At the HSE06 level, As on N's site next to Cd on Ga's site in wurtzite GaN (P63mc) (charge 0, spin 1/2, about Cs symmetry, nucleus: Ga with 4 N at 1.91 to 1.97 Å, 3.31 Å from the atom with the most spin) shows a ⁶⁹Ga quadrupolar coupling constant CQ of -10.6 MHz, an EFG asymmetry (Vxx − Vyy)/Vzz of 0.09, a local spin population from Voronoi analysis of -0.001 electrons, a spin-up minus spin-down s occupation in the atom's PAW sphere of -0.001 electrons and a local p-channel spin population (PAW-sphere projection) of -0.001 electrons.
According to PBEsol on HSE06 geometries, a C_O-Li_Ga pair in monoclinic Ga2O3 (charge +1, spin 1/2, on the Ga site with 6 O at a mean 2.00 Å and the O site with 4 Ga at a mean 2.01 Å, about Cs symmetry, nucleus: Ga with 4 O at 1.82 to 1.90 Å, 2.94 Å from the atom with the most spin, mean of 2 alike) (remark: this charge is never the stable one) has a ⁶⁹Ga quadrupolar coupling constant CQ of 16.9 MHz and a local spin population from Voronoi analysis of 0.020 electrons.